Calculated properties

When a C_O center in ordered Hf0.5Zr0.5O2 (Pc, monoclinic) (2Hf+2Zr-coordinated O site (mean 2.19 Å), net spin polarization 1 μB in the +3 charge state and 0 μB in the +2 charge state) is calculated with HISS (remark: it has rearranged away from the named sites; this method missed its lab check), the transition level above valence band (+3/+2) is 3.59 eV and the transition level below conduction band (+3/+2) is 2.91 eV. We ran DD-r2SCAN on the (C_O + Ga_Zr) complex in monoclinic zirconium dioxide (minimum-energy configuration at every charge state) (remark: not checked against measurements) and found that its transition level above valence band (+2/+1) is 3.61 eV, its pressure coefficient of the transition level's height above the valence band (+2/+1) is -8 meV/GPa and its pressure coefficient of the transition level's depth below the conduction band (+2/+1) is 10 meV/GPa. When Nb on Hf's site in monoclinic HfO2 (P21/c) (in its lowest form at each charge) is calculated with DD-r2SCAN (remark: not checked against measurements), the transition level above valence band (+1/0) is 4.15 eV, the pressure coefficient of the transition level's height above the valence band (+1/0) is 22 meV/GPa and the pressure coefficient of the transition level's depth below the conduction band (+1/0) is -14 meV/GPa. When the (C_Si + Ti_Si) complex in beta-silicon nitride (total magnetic moment 0 μB for q = -2 and 1 μB for q = -3, metastable configuration at q = -2) is calculated with DFT (r2SCAN) (remark: it has rearranged away from the named sites; this method missed its lab check), the transition level above valence band (-2/-3) is 4.17 eV and the transition level below conduction band (-2/-3) is 0.82 eV. When the (Ga_Si + Vac_C) complex in 4H-silicon carbide (minimum-energy configuration at every charge state) is calculated with DD-r2SCAN (remark: not checked against measurements), the transition level above valence band (+1/0) is 2.18 eV, the pressure coefficient of the transition level's height above the valence band (+1/0) is 0 meV/GPa and the pressure coefficient of the transition level's depth below the conduction band (+1/0) is 3 meV/GPa. We ran DD-r2SCAN on the (Pt_Si + C_i) complex in silicon (total magnetic moment 1 μB for q = +1 and 0 μB for q = 0, metastable configuration at q = 0) (remark: the same atoms are lower as another defect) and found that its transition level above valence band (+1/0) is 0.41 eV and its transition level below conduction band (+1/0) is 0.74 eV. When a Bi_Zr center in orthorhombic PZO is calculated with G0W0@r2SCAN + r2SCAN relaxation energies (remark: spin-orbit coupling matters here, and is left out; the host's gap is unsure; not converged with the cell's size; not checked against measurements), the transition level above valence band (-1/-3) is 3.72 eV. When an As_i center in gallium(III) arsenide (total magnetic moment 1 μB for q = 0 and 0 μB for q = -1, metastable configuration at q = 0) is calculated with DFT (r2SCAN) (remark: this method missed its lab check), the transition level above valence band (0/-1) is 0.71 eV and the transition level below conduction band (0/-1) is 0.25 eV. When the (Y_Al + Y_Al) complex in sapphire (aluminum oxide) (minimum-energy configuration at every charge state) is calculated with DD-r2SCAN (remark: not checked against measurements), the transition level above valence band (+1/0) is 1.58 eV, the pressure coefficient of the transition level's height above the valence band (+1/0) is -1 meV/GPa and the pressure coefficient of the transition level's depth below the conduction band (+1/0) is 51 meV/GPa. We ran dielectric-dependent range-separated hybrid r2SCAN on an adsorbed Al adatom on a free-standing single puckered layer of GeS (remark: the defect holds the carrier little better than the perfect sheet does; such values missed their lab check) and found that its transition level above valence band (+2/+1) is 0.02 eV, its transition level below conduction band (+2/+1) is 3.44 eV and its transition level relative to the vacuum level (+2/+1) is -6.13 eV. When a Ru_In center in ordered In0.25Al0.75P (P-43m, cubic) (ordered alloy) is calculated with G0W0@r2SCAN + r2SCAN relaxation energies (remark: less sure for a partly filled d or f shell; the host's gap may be too narrow; not converged with the cell's size; not checked against measurements), the transition level above valence band (+1/0) is 1.30 eV. When a W_Al center in rhombohedral LAO (R-3c, rhombohedral) is calculated with DD-RSH-CAM (remark: spin-orbit coupling matters here, and is left out; less sure for a partly filled d or f shell; r2SCAN misplaces the host's 4f levels; a charge may not be stable; the host's gap may be too wide), the transition level above valence band (0/-1) is 6.33 eV, the transition level below conduction band (0/-1) is 0.09 eV, the transition level above valence band (-1/-2) is 6.39 eV and the transition level below conduction band (-1/-2) is 0.02 eV. We ran r2SCAN with HSE06 band edges on a Pt_Sc center in cubic scandia (Wyckoff 24d, CN = 6 (O), d_avg = 2.12 Å) (remark: spin-orbit coupling matters here, and is left out; less sure for a partly filled d or f shell; the host's gap may be too narrow) and found that its transition level above valence band (+2/+1) is 1.00 eV, its transition level below conduction band (+2/+1) is 4.69 eV, its transition level above valence band (-1/-3) is 4.05 eV and its transition level below conduction band (-1/-3) is 1.65 eV. We ran DD-RSH-CAM on a Cl_i center in ordered Ga0.25Al0.75P (P-43m, cubic) (ordered alloy) (remark: a lower state may be missing; this method missed its lab check) and found that its transition level above valence band (+1/-1) is 1.45 eV and its transition level below conduction band (+1/-1) is 1.01 eV. When Al on Si's site next to P on Si's site in ZrSiO4 (I41/amd) (in its lowest form at each charge) is calculated with DFT (r2SCAN) (remark: the pair may not be bound; not checked against measurements), the transition level above valence band (0/-2) is 4.99 eV, the pressure coefficient of the transition level's height above the valence band (0/-2) is 26 meV/GPa and the pressure coefficient of the transition level's depth below the conduction band (0/-2) is 2 meV/GPa. We ran DD-PBE0 on r2SCAN geometries on an extra Mn atom in organosilicate glass (SiCOH) whose bridges are one-quarter CH2 (energetically preferred site of each cell, arithmetic mean over cells) (remark: not checked against measurements; the glass is a bond-switching model) and found that its transition level above valence band (+2/+1) is 3.99 eV and its transition level above valence band (+1/0) is 4.37 eV. When the cross-layer V_Se–S_Se complex in freestanding single-layer 2H-WSe2 is calculated with r2SCAN+rVV10 (remark: such values missed their lab check), the transition level above valence band (0/-1) is 1.53 eV, the transition level below conduction band (0/-1) is 0.17 eV and the transition level relative to the vacuum level (0/-1) is -3.81 eV. When a Be_Sb center in BiSbTe3 (P2/m, monoclinic) (ordered alloy) is calculated with HSE06 + a hydrogenic model with r2SCAN's band mass (remark: an unsure finite-size correction; spin-orbit coupling matters here, and is left out; this method missed its lab check), the transition level above valence band (0/-1) is 0.00 eV and the transition level below conduction band (0/-1) is 0.63 eV. When a Pt_i center in zinc(II) selenide is calculated with G0W0@r2SCAN + r2SCAN relaxation energies (remark: a lower state may be missing; spin-orbit coupling matters here, and is left out; less sure for a partly filled d or f shell; a charge may not be stable; the host's gap may be too narrow; not converged with the cell's size; not checked against measurements), the transition level above valence band (+2/+1) is 0.38 eV. We ran HISS on a Si_Y center in cubic yttria (Y site, CN = 6 (O), d_avg = 2.28 Å, M = 0 μB (q = -1), 1 μB (q = -2), metastable at q = -1) (remark: it has rearranged away from the named sites; this method missed its lab check) and found that its transition level above valence band (-1/-2) is 5.45 eV and its transition level below conduction band (-1/-2) is 0.97 eV. When a Mn_i center in Aurivillius-phase SBT (Cmc2_1, orthorhombic) is calculated with r2SCAN with HSE06 band edges (remark: a lower state may be missing; less sure for a partly filled d or f shell; an unsure finite-size correction; the carriers may be the host's own; a charge may not be stable; the host's gap is unsure), the transition level above valence band (+7/+6) is 0.47 eV and the transition level below conduction band (+7/+6) is 3.30 eV. We ran r2SCAN+rVV10 with HSE06 band edges + a hydrogenic model with r2SCAN's band mass on a Mg_i center in rhombohedral bismuth(III) selenide (remark: a lower state may be missing; spin-orbit coupling matters here, and is left out; this method missed its lab check) and found that its transition level above valence band (+2/+1) is 0.80 eV, its transition level below conduction band (+2/+1) is 0.00 eV, its transition level above valence band (+1/0) is 0.81 eV and its transition level below conduction band (+1/0) is 0.00 eV. When interstitial Fe in Pb2ZrTiO6 (R3m) is calculated with DD-RSH-CAM (remark: a lower state may be missing; less sure for a partly filled d or f shell; a charge may not be stable; an unsure finite-size correction; this method missed its lab check), the transition level above valence band (+6/+5) is 0.23 eV and the transition level below conduction band (+6/+5) is 4.18 eV. When a single Y interstitial in silicon-rich amorphous SiN:H with 13% H content (energetically preferred site of each cell, arithmetic mean over cells) is calculated with HSE06 on r2SCAN geometries (remark: not checked against measurements; the glass is a bond-switching model; a charge between them is left out, as it didn't stay on the guest), the transition level above valence band (+3/+1) is 0.51 eV. When a Re_Cd center in cadmium telluride (net spin moment: 1 μB for charge +2, 0 μB for charge +1) is calculated with DD-r2SCAN, the transition level above valence band (+2/+1) is 0.44 eV and the transition level below conduction band (+2/+1) is 1.36 eV. We ran HISS on the (Sn_Ga + Vac_O) complex in β-gallium(III) oxide (4 O around the Ga site (mean 1.84 Å) and 3 Ga around the O site (mean 1.91 Å), M = 1 μ_B for charge +2, 0 μ_B for charge +1, charge +2 in its metastable form) (remark: one charge is never the lowest (negative U); the pair isn't bound at some charges; this method missed its lab check) and found that its transition level above valence band (+2/+1) is 1.78 eV and its transition level below conduction band (+2/+1) is 3.61 eV. We ran HISS on the (Mg_Al + Vac_Al) complex in aluminum nitride (net spin moment: 3 μB for charge -1, 2 μB for charge -2) (remark: the spin is unsure; the pair isn't bound at some charges; this method missed its lab check) and found that its transition level above valence band (-1/-2) is 2.76 eV and its transition level below conduction band (-1/-2) is 3.86 eV. When the (Mg_B + H_i) complex in boron nitride (F-43m, cubic) (minimum-energy configuration at every charge state) is calculated with DFT (r2SCAN) (remark: not checked against measurements), the transition level above valence band (0/-2) is 4.10 eV, the pressure coefficient of the transition level's height above the valence band (0/-2) is 8 meV/GPa and the pressure coefficient of the transition level's depth below the conduction band (0/-2) is -5 meV/GPa. We ran r2SCAN with HSE06 band edges on interstitial W in MgZn7Se8 (F-43m) (an ordered alloy) (remark: a lower state may be missing; spin-orbit coupling matters here, and is left out; less sure for a partly filled d or f shell; the host's gap may be too narrow) and found that its transition level above valence band (+2/+1) is 1.52 eV, its transition level below conduction band (+2/+1) is 0.97 eV, its transition level above valence band (+1/0) is 2.25 eV and its transition level below conduction band (+1/0) is 0.25 eV. When an Ir_Ti center in tetragonal PTO is calculated with DD-RSH-CAM (remark: spin-orbit coupling matters here, and is left out; less sure for a partly filled d or f shell; a lower state may be missing; a charge may not be stable), the transition level above valence band (-1/-2) is 3.06 eV, the transition level below conduction band (-1/-2) is 0.80 eV, the transition level above valence band (-2/-3) is 3.18 eV and the transition level below conduction band (-2/-3) is 0.68 eV. When Co_i in amorphous AlN (energetically preferred site of each cell, arithmetic mean over cells) is calculated with r2SCAN+rVV10 on r2SCAN geometries (remark: not checked against measurements; a learned potential made the glass; an electronic state is unsure; charge or spin leaves the guest in some cells; inside a band), the transition level above valence band (+3/+2) is -0.28 eV. When a Mn_Ti center in rutile titania (net spin moment: 4 μB for charge +1, 3 μB for charge 0) is calculated with hybrid DFT (HSE06) (remark: the same atoms are lower as another defect; depends on the cell's size; the host itself traps this carrier about as well), the transition level above valence band (+1/0) is 0.29 eV and the transition level below conduction band (+1/0) is 3.13 eV.